First-principles data

Calculations on Ca1 Ga4 Ir4 La1 (P4/mmm) with DFT-r2SCAN yield an unscreened plasma energy of the conduction electrons of 3.61 eV, a lowest principal unscreened plasma frequency of 3.05 eV, a first (lowest) plasmon energy of 14.05 eV, an absorptance averaged over the solar spectrum in the opaque limit of 46 %, a luminous transmittance of a 10 nm thick film of 26 % and a width of the energy range where the principal components of Re ε differ in sign of 0.00 eV.

Calculations on La1 Pt3 Sn1 (I4mm) with DFT-r2SCAN yield an unscreened plasma energy of the conduction electrons of 3.80 eV, a lowest principal unscreened plasma frequency of 3.70 eV, a first (lowest) plasmon energy of 11.90 eV, a localised surface plasmon Q factor (−ε1/ε2) for 633 nm light of 0.02, an absorptance averaged over the solar spectrum in the opaque limit of 43 % and a luminous transmittance of a 10 nm thick film of 25 %.

Calculations on Al1 Ni1 Sc2 (Pmm2) with DFT-r2SCAN yield an unscreened plasma energy of the conduction electrons of 3.57 eV, a lowest principal unscreened plasma frequency of 2.20 eV, a first (lowest) plasmon energy of 13.94 eV, an absorptance averaged over the solar spectrum in the opaque limit of 46 %, a luminous transmittance of a 10 nm thick film of 26 % and a width of the energy range where the principal components of Re ε differ in sign of 0.00 eV.

With DFT-r2SCAN, we obtain for Y2TaNi9 (P4/mmm) an unscreened plasma energy of the conduction electrons of 3.07 eV, a lowest principal unscreened plasma frequency of 2.96 eV, a first (lowest) plasmon energy of 14.83 eV, an absorptance averaged over the solar spectrum in the opaque limit of 42 %, a luminous transmittance of a 10 nm thick film of 12 % and a width of the energy range where the principal components of Re ε differ in sign of 0.00 eV.

With DFT-r2SCAN, we obtain for ScCuAl (P-62m) an unscreened plasma energy of the conduction electrons of 3.88 eV, a lowest principal unscreened plasma frequency of 2.45 eV, a first (lowest) plasmon energy of 14.61 eV, a localised surface plasmon Q factor (−ε1/ε2) for 633 nm light of 0.10, an absorptance averaged over the solar spectrum in the opaque limit of 40 % and a luminous transmittance of a 10 nm thick film of 23 %.

Calculations on Ta5Nb6Pd (Immm) with DFT-r2SCAN yield an unscreened plasma energy of the conduction electrons of 5.59 eV, a lowest principal unscreened plasma frequency of 5.00 eV, a first (lowest) plasmon energy of 13.90 eV, a localised surface plasmon Q factor (−ε1/ε2) for 633 nm light of 0.36, an absorptance averaged over the solar spectrum in the opaque limit of 31 % and a luminous transmittance of a 10 nm thick film of 20 %.

With DFT-r2SCAN, we obtain for Al3 Au2 Cu1 Hf3 (P6̄2m) an unscreened plasma energy of the conduction electrons of 2.08 eV, a lowest principal unscreened plasma frequency of 1.99 eV, a first (lowest) plasmon energy of 15.76 eV, an absorptance averaged over the solar spectrum in the opaque limit of 43 %, a luminous transmittance of a 10 nm thick film of 19 % and a width of the energy range where the principal components of Re ε differ in sign of 0.00 eV.

Calculations on Sc4Mg3In2 (P-3m1) with DFT-r2SCAN yield an unscreened plasma energy of the conduction electrons of 2.27 eV, a first (lowest) plasmon energy of 12.32 eV, a localised surface plasmon Q factor (−ε1/ε2) for 633 nm light of 0.34, an absorptance averaged over the solar spectrum in the opaque limit of 42 %, a luminous transmittance of a 10 nm thick film of 33 % and a width of the energy range where the principal components of Re ε differ in sign of 0.00 eV.